Q: What does rev-vdW-DF2 give for Nb5 adsorbed on single-layer 1T-HfS2 (lowest-energy structure found, unreacted with the surface) (remark: the same calculation in r2SCAN+rVV10 missed its lab check; the program warned about an electronic state)?
A: The average binding energy per atom of the supported cluster, free-atom reference (positive = bound) is 5.56 eV.

Task: estimate the r²SCAN ΔSCF on r²SCAN+rVV10 geometries result for a Cl atom (in Cl3Si; bonded to Si; Cl-Si 2.01 Å; one of 2 alike) of the adsorbed product of the step Si2Cl6 → SiCl3* + SiCl3* (SiCl3 = trichlorosilyl) on pristine (110) facet of rutile-type TiO2 (coverage = 0.87/nm2) (remark: its lab check passed, but had no case like this; the product may have lower forms).
Answer: Cl 2p3/2 binding energy (referenced to the vacuum level of the adsorbate-free surface, calibrated to one measured line) 205.41 eV

Q: What does optB88-vdW//rev-vdW-DF2 give for bond cleavage in HCHO* to yield HCO* and H* on Mo(110) with an acetylacetonate adlayer of 2.3 ligands nm⁻² (1.75 nm² cell, acac: acetylacetonate) (remark: the same calculation in rev-vdW-DF2 missed its lab check on clean surfaces' barriers; the layer has a lower arrangement that the search missed; the clean surface's cell may differ in width)?
A: The coverage-induced shift of the transition-state energy from its clean-surface value, both relative to the gas phase is 0.30 eV.

Task: estimate the r²SCAN+rVV10 on rev-vdW-DF2 geometries result for an ordered monolayer of the amine C18H39N (R-NH2 → RNH2*, R = octadecyl) on clean Ag(111) (5.56 × 10¹⁴ molecules/cm², 2 per cell) (remark: not checked against measurements; not every molecule is bonded to the surface).
Answer: energy of reaction per attached molecule starting from the unfunctionalised substrate and the gas (negative if downhill) -2.08 eV

Q: What does DFT-PBEsol give for a single adsorbed gold atom on (111)-oriented aluminum strained 3% in biaxial tension (remark: the same calculation in r2SCAN+rVV10 missed its lab check on metal adatoms)?
A: The energy of adsorption from the free atom (negative for stable adsorption) is -3.930 eV.

Q: What does LDA on PBEsol geometries give for Zr randomly substituted for Cu in copper (Cu) (space group Fm-3m) (concentration of 2.9 per 100 host sites)?
A: The density of states at the Fermi level is 0.33 states/(eV atom).

Task: estimate the RPBE on rescaled r²SCAN geometries result for bromine trapped by the aluminum vacancy in titanium trialuminide (TiAl3) (space group I4/mmm) (lowest-energy V_Al site, Br coordination: 4 Ti + 8 Al, incl. E_f(V_Al), μ_Br from Br2(g), μ_Al from pure Al) (remark: not checked against measurements).
Answer: dissolution energy neglecting zero-point vibrations 2.18 eV and solution energy including r2SCAN zero-point energy 2.20 eV

Q: What does r²SCAN ΔSCF on HSE06 geometries give for an O atom (bonded to 2 Si at 1.60 to 1.68 Å with an angle of 137°; 1.6 Å from the defect's centre; 0.2 Å into the Si from the interface) at a Si dangling bond (backed by two Si and one O) (charge +1; 1.1 Å into the Si from the interface) in a stack of HfSiO4-on-silicon system with (001) substrate orientation (remark: atoms' shifts narrowly missed their lab check; one small model of the interface; includes this model's interface dipole)?
A: The O 1s core-electron binding energy shift (ΔCEBE), zeroed at the interior average of the amorphous HfSiO4 film without the defect is 0.32 eV.

Q: What does PBEsol on HSE06 geometries give for Y substituting for Hf next to a H interstitial defect in monoclinic hafnia (charge -1, spin 1/2, about C1 symmetry, nucleus: Y with 7 O at 2.15 to 2.35 Å and 1 H at 2.73 Å, part of the defect, 4.23 Å from the atom with the most spin) (remark: this charge is never the stable one)?
A: The spin-up minus spin-down electron count in the atom's Voronoi cell is 0.000 electrons.

Task: estimate the ωB97M-V//ωB97X-D3(BJ) result for gaseous SbH2(NHtBu) (name: (tert-butylamido)dihydridoantimony).
Answer: proportion of N 2p character in the vertically ionised molecular orbital 72 %, proportion of C 2p character in the vertically ionised molecular orbital 10 %, proportion of H 1s character in the vertically ionised molecular orbital 8 %, proportion of Sb 5p character in the vertically ionised molecular orbital 4 % and hole-orbital RMS radius (vertical ionisation) 1.6 Å

Q: What does harmonic transition-state theory on RPBE//rev-vdW-DF2 give for the reaction MoOCl4* → MoCl4* + O* on Si-terminated tetragonal MoSi2(112) precovered with 7.3 H per nm² (1.24 nm² cell) (remark: the layer rearranges into a higher form than its reference, and a lower one may exist; the barrier may be too high, as the path starts above the reactants' lowest state; the surface itself rearranges; may be too fast, as any rise to the separated fragments isn't counted)?
A: The decadic logarithm of the forward rate coefficient in s⁻¹ at 200 °C is -3.9, the decadic logarithm of the forward rate coefficient in s⁻¹ at 300 °C is -1.1 and the decadic logarithm of the forward rate coefficient in s⁻¹ at 400 °C is 0.8.

Task: estimate the DFT-HSE06 result for Na substituting for Ga in GaAl3P4 (space group P-43m) (alloy with ordered site occupancies) (remark: not converged with the cell's size).
Answer: E(0/+) - E_VBM 0.13 eV and donor ionization energy (0/+) 2.17 eV

Task: estimate the transition-state theory with Eckart tunneling on ωB97M-V//ωB97X-D3(BJ) result for the addition Nb((CH3)3CN)(N(CH3)2)3(g) + BH3(g) → NbH(BH2NC(CH3)3)(N(CH3)2)3(g) (remark: not checked against measurements; in ωB97M-V at 300 °C it's limited by collisions, so only an upper bound; part of the path wasn't followed, so the barrier may be higher; a lower saddle may exist; overstated, as the saddle lies below the reactants; may be far slower at low pressure; the pair may be trapped as a complex).
Answer: log₁₀ of the rate coefficient in cm³ molecule⁻¹ s⁻¹ at 100 °C in the high-pressure limit -9.2, log₁₀ of the rate coefficient in cm³ molecule⁻¹ s⁻¹ at 200 °C in the high-pressure limit -9.2, log₁₀ of the rate coefficient in cm³ molecule⁻¹ s⁻¹ at 300 °C in the high-pressure limit -9.1 and log₁₀ of the rate coefficient in cm³ molecule⁻¹ s⁻¹ at 400 °C in the high-pressure limit -9.1

Q: What does r²SCAN + one-dimensional multiphonon theory with HSE06 coupling give for a Sc vacancy in cubic scandia (at the Sc site with 6 O neighbors (average distance 2.12 Å), spin moment 1 μB in the 0 charge state and 0 μB in the -1 charge state) (remark: one charge is never the lowest (negative U); from an extrapolated curve; near or past the s-wave limit, so it only shows fast capture; such values missed their lab check badly, and real capture can be far faster)?
A: The hole capture cross section by direct multiphonon emission at 300 K for the defect in charge state -1 is 8.7e-14 cm².

Q: What does DFT-r2SCAN give for P diffusing interstitially in tantalum nitride (TaN) (space group P-6m2) (equilibrium site P in place of an ejected N, saddle of highest energy on the (001) in-plane path, P with 3 nearest N and 3 nearest Ta)?
A: The vibrational quantum of P for the lower of two modes orthogonal to the reaction coordinate (rigid host) is 63 meV and the ħω of P (stiffer of two modes perpendicular to the path, fixed host) is 70 meV.

Task: estimate the DFT (LDA) result for antipolar o-HfO2 (Pbca) with 6.25% of cation sites occupied by Mg and 6.25% by W (cell and ions relaxed to zero stress, single Hf28Mg2W2O64 SQS cell) (remark: not checked against measurements).
Answer: energy above the polar orthorhombic phase (Pca2_1) -13.2 meV per formula unit

Task: estimate the rev-vdW-DF2 result for the conversion of Al(N(CH3)2)(acac)* to Al(acac)* plus N(CH3)2* on a RuAl(110) slab with a mixed Al/Ru top layer (acac: acetylacetonate) (remark: this method missed its lab check).
Answer: activation energy from the adsorbed reactant 0.82 eV

Q: What does PBEsol on HSE06 geometries give for a N-on-O antisite defect next to an O-on-N antisite defect in sinoite (disilicon dinitride oxide) (charge -1, spin 1/2, about C1 symmetry, nucleus: Si with 1 O at 1.61 Å and 2 N at 1.75 Å, with the most spin) (remark: this charge is never the stable one)?
A: The spin-up minus spin-down electron count in the atom's Voronoi cell is 0.591 electrons.

Task: estimate the DFT-HSE06 result for Li substituting for Ga next to Zn substituting for Ga in β-gallium(III) oxide (charge 0, spin 1/2, on the Ga site with 4 O at a mean 1.84 Å and the Ga site with 4 O at a mean 1.84 Å, about C1 symmetry, nucleus: Li with 4 O at 1.85 to 2.11 Å, part of the defect, 1.93 Å from the atom with the most spin).
Answer: ⁷Li Fermi contact coupling A_iso -2.89 MHz, lithium-7 axial hyperfine parameter (A∥ − a_iso)/2 2.41 MHz, ⁷Li quadrupolar coupling constant C_Q 0.28 MHz, quadrupolar asymmetry parameter η_Q 0.81, spin-up minus spin-down electron count in the atom's Voronoi cell -0.003 electrons and site-projected net spin of p character (PAW sphere) -0.001 electrons

Task: estimate the DFT-HSE06 result for an Al vacancy in the near-interface region of Si3N4 on polar-face Al0.25Ga0.75N (distance into Al0.25Ga0.75N from interface 1 of 3.2 Å, interface 1 being the metal-polar (0001) face of Al0.25Ga0.75N against Si3N4, neighbours 4 N) (remark: one site in one model; the defect moves or rebonds away from this site).
Answer: net spin moment of the cell at charge -2 1 Bohr magnetons, R_min(N-N) across the vacancy (charge -2) 3.47 Å and largest Hirshfeld atomic magnetic moment, on N, in charge state -2 0.75 Bohr magnetons

Q: What does LC-ωPBE-D3(BJ)/SMD//B3LYP-D4 give for the aqueous cleavage of the Si-H bond of Si-H on the dimer of a nine-atom cage cut from Si(100) and capped with H (a cluster model of silicon) by NH2O⁻ (with 3 extra explicit water molecules and 1 M etchant, via an associative route) (remark: this method missed its lab check)?
A: The ΔG‡ at 25 °C (maximum rise in G from the reactants or any prior minimum) is 83.4 kJ mol⁻¹ and the log10 of the reaction rate per bond in 1/s from the Eyring equation at 25 °C with 1 M etchant is -1.8.

Q: What does LAK on r²SCAN geometries give for an In atom (bonded to 5 O; 3.68 Å from the defect) at interstitial H (charge +1; as a hydroxyl; nearest metals In at 2.6 Å, Zn at 2.6 Å, In at 2.7 Å, In at 2.7 Å and In at 3.0 Å) in amorphous In-Zn-O with In:Zn = 2:1 (remark: such values missed their lab check, which had only other elements; a learned potential made the glass; includes a lasting rearrangement of the glass)?
A: The indium-115 quadrupolar coupling C_Q is 186 MHz.

Q: What does r²SCAN+rVV10 give for the ligand transfer F* + Si(CH3)4 → CH3* + SiF(CH3)3, which hands CH3 to a top Hf atom (originally bonded to 6 F) on (-111) HfF4 (surface area of 1.78 nm² per cell) (remark: this method missed its lab check on barriers)?
A: The ΔE‡ relative to the adsorbed state is 1.37 eV, the energy of the TS referenced to the separated reactants is 0.87 eV, the transition-state energy relative to the adsorbed products is 0.85 eV and the overall activation energy with desorption included, taken as the largest climb from any state to a later one is 1.37 eV.

Task: estimate the binary-encounter-Bethe (BEB) theory on G0W0 levels//ωB97X-D3(BJ) result for gaseous toluene (remark: not checked against measurements).
Answer: Maxwellian EII rate coefficient at kT_e = 2 eV 5.7e-16 m³/s, Maxwellian EII rate coefficient at kT_e = 3 eV 4.1e-15 m³/s, Maxwellian EII rate coefficient at kT_e = 5 eV 2.5e-14 m³/s and Maxwellian EII rate coefficient at kT_e = 10 eV 1.2e-13 m³/s

Q: What does transition-state theory on r²SCAN+rVV10 give for one HF molecule in amorphous-phase GeO2 (at one cell's bottleneck, in a ring of 11 Ge and 11 O atoms, centred 2.02 Å from the nearest atom of the undisturbed glass, closest contact H to O 1.41 Å) (remark: not checked against measurements; a learned potential made the glass; may hold only below about 10^1 Pa; uncertain by an order of magnitude or more; a real film may be far more permeable)?
A: The decadic logarithm of the gas permeability coefficient in mol·m⁻¹·s⁻¹·Pa⁻¹ for that cell at infinite dilution and 25 °C is -18.9.

Q: What does DFT-r2SCAN give for Al substituting for Ga next to Be substituting for Ga in wurtzite gallium nitride (charge 0, Cs symmetry, local vibrational mode: the 8th highest of 8, in a phonon gap)?
A: The proportion of the vibrational mode's kinetic energy localised on the aluminum of the defect is 0.37, the proportion of the vibrational mode's kinetic energy localised on the beryllium of the defect is 0.09, the fraction of the mode's kinetic energy on one N atom 1.91 Å from the defect Al atom is 0.06 and the vibration angle of the defect's Al atom with respect to the c-axis is 15 °.

Q: What does DFT-r2SCAN give for an O atom (bonded to 2 In and 2 Zn; 3.09 Å from the defect) at an O vacancy holding one H (charge -1; as H on metal; the missing O was bonded to 5 Zn; nearest metals Zn at 1.8 Å, Zn at 1.9 Å, Zn at 2.1 Å, Zn at 2.2 Å and Zn at 2.3 Å) in amorphous In-Zn oxide (In:Zn = 1:2) (remark: such values missed their lab check; a learned potential made the glass; it may ionize in a larger cell; metals trap two of the electrons, and in HSE06 such forms are almost never as stable as charge +1)?
A: The C_Q(¹⁷O) is -1.93 MHz and the η_Q is 0.54.

Task: estimate the optB88-vdW on rev-vdW-DF2 geometries result for an ordered monolayer of the sulfonic acid C6H6O3S (R-SO3H → RSO3* + ½ H2, R = phenyl) on clean Co(0001) (3.17 × 10¹⁴ molecules/cm², 1 per cell) (remark: not checked against measurements; uncertain by about 0.2 μB).
Answer: Δμ_spin of the ferromagnetic slab (coated − uncoated) 0.1 μB per molecule

Q: What does ωB97M-V/SMD//B3LYP-D4 give for the aqueous cleavage of the Sn-N bond of SnF3-NHSn(OH)3 (a cluster model of the oxidised surface of a nitride of Sn) by HF2⁻ (3 further explicit waters, etchant at 1 mol/L, an alternative to the lowest path found, a path on which the metal first binds the new group) (remark: this method missed its lab check; the metal has fewer neighbors than in many solids, so may react far more easily than its film; the metal may hold too few waters; ωB97M-V's barriers on metals are below measured ones; forms with a further bridge, which can be much lower, were left out)?
A: The ΔG‡ at 25 °C (maximum rise in G from the reactants or any prior minimum) is 118.9 kJ mol⁻¹.

Task: estimate the B3LYP-D4/C-PCM result for the first transition state in the aqueous cleavage of the W-O bond of WO2(OH)-OWO2OH (a cluster model of WO3) by F⁻ (3 further explicit waters, etchant at 1 mol/L, a path on which the metal first binds the new group; at this point: W-F forms).
Answer: W(central)–O(leaving) bond length 1.844 Å, magnitude of the imaginary wavenumber 106 1/cm, d(W–F) of the forming bond 2.900 Å and angle between the forming bond and the leaving-group bond 79 °

Task: estimate the r²SCAN on HSE06 geometries result for a substitutional Au dopant next to a Mn interstitial defect in c-silicon (charge -1, spin 5/2, about C3v symmetry, nucleus: Si with 4 Si at 2.32 to 2.36 Å, 4.82 Å from the atom with the most spin, mean of 3 alike) (remark: sensitive to the k-mesh; the isotropic part lacks core polarization).
Answer: isotropic part of the ²⁹Si hyperfine tensor -13.1 MHz and silicon-29 dipolar hyperfine coupling constant (A∥ − A_iso)/2 -1.23 MHz

Task: estimate the optB88-vdW//rev-vdW-DF2 result for the decomposition of surface-bound HCHO to surface-bound HCO and hydrogen adatom on Rh(100) (remark: not checked against measurements).
Answer: reaction energy with each species adsorbed separately -0.56 eV